DFT results

When a Ge vacancy near the SiO<sub>2</sub>/Ge(001) interface (4.9 Å on the Ge side of interface 1, site bonded to 4 Ge atoms) is calculated with DFT-HSE06 (remark: one site in one model; one charge is only metastable; a nearby site is lower; a lower state of another sort isn't counted; not converged with the cell's size; this method missed its lab check), the unrelaxed charge transition level (-3 → -4, initial-state geometry) with respect to the valence band top of Ge is 1.17 eV, the ionic relaxation energy in charge state -4 after a vertical transition from charge state -3 is 0.18 eV, the unrelaxed charge transition level (-4 → -3, initial-state geometry) with respect to the valence band top of Ge is 0.92 eV, the ionic relaxation energy in charge state -3 after a vertical transition from charge state -4 is 0.08 eV and the total mass-weighted displacement, -3/-4 is 2.5 amu^½ Å.
When oxygen vacancy (V_O) in the vicinity of the Al<sub>2</sub>O<sub>3</sub>/Ge(001) interface (depth 0.4 Å in a-Al<sub>2</sub>O<sub>3</sub> from interface 1, top Ge(001) face/Al<sub>2</sub>O<sub>3</sub>, site bound to 2 Ge and 1 Al) is calculated with DFT-HSE06 (remark: one site in one model; a metastable level; includes a wider rearrangement of the stack; the carrier is trapped on other atoms nearby; its rebonding leaves an atom further out short of a bond; this method missed its lab check), the unrelaxed charge transition level (-1 → -2, initial-state geometry) with respect to the valence band top of Ge is 0.78 eV, the ionic relaxation energy in charge state -2 after a vertical transition from charge state -1 is 0.19 eV, the unrelaxed charge transition level (-2 → -1, initial-state geometry) with respect to the valence band top of Ge is 0.42 eV, the ionic relaxation energy in charge state -1 after a vertical transition from charge state -2 is 0.17 eV and the total mass-weighted displacement, -1/-2 is 2.7 amu^½ Å.